First-principles data

Formula  Symmetry  Case  Method  Formation enthalpy [eV per atom]
InTi<sub>8</sub>Si<sub>15</sub>O<sub>47</sub>F  P1  -  r2SCANh  -3.07
Ni<sub>8</sub>CrGe<sub>7</sub>Te<sub>8</sub>O<sub>48</sub>  C2  -  r2SCAN+U  -1.44
ZrRh<sub>2</sub>SnSb<sub>2</sub>  P-4m2  -  r2SCAN+rVV10  -0.73
Co<sub>19</sub>Ir<sub>5</sub>  R-3m  -  DFT-r2SCAN  0.06
AlGaNi2Si  P3m1  -  DFT-r2SCAN  -0.50
Y<sub>7</sub>As<sub>3</sub>Se<sub>6</sub>  R-3  -  DFT-r2SCAN  -2.05
CuTaO3  P21/c  no spin  r2SCAN+U+rVV10  -2.36
Ag<sub>3</sub>RhS<sub>3</sub>  R-3c  -  DFT-HSE06  -0.33
Nd<sub>2</sub>MoTe<sub>4</sub>O<sub>14</sub>  P-1  -  DFT-r2SCAN  -2.00
IrCu  P6<sub>3</sub>/mmc  -  DFT-r2SCAN  0.03
LaY<sub>8</sub>Al<sub>15</sub>N<sub>24</sub>  P1  spin-restricted  r2SCANh  -1.61
MgPtSn  F-43m  -  DFT-r2SCAN  -0.73